Calculated properties

When the initial uptake of HfCl4 with no inhibitor on clean Cu(110) vs. amorphous SiO2 with 4.1 OH/nm² (at 10 Pa precursor) is calculated with transition-state theory on r2SCAN+rVV10 (no better than guessing on published processes) (remark: this method missed its lab check on sticking probabilities; first steps on ideal surfaces, not a film's selectivity; one patch of a glass that a learned potential made; the slab has a lower form; this approach missed its lab check on selectivity; uptake on Cu(110) may be too high), the log10 of the uptake rate ratio of Cu(110) to SiO2 at 150 °C is 0.0, the log10 of the uptake rate ratio of Cu(110) to SiO2 at 250 °C is 0.0 and the log10 of the uptake rate ratio of Cu(110) to SiO2 at 350 °C is 0.0.